3C-SiC, Ge_C defect, neutral
functional: PBEsol (partly with r²SCAN force constants) + T-matrix
remark: not checked against measurements
resonant phonon-scattering frequency: 4.8 THz